Simulation summary

Calculations on a Zn atom (bonded to 4 O at 1.87 to 2.04 Å) in non-crystalline InGaZnO4 (defect-free, quenched sample 7) with LAK on r2SCAN geometries (remark: such values missed their lab check; a learned potential made the glass) yield a quadrupole coupling C_Q of ⁶⁷Zn of -24.3 MHz.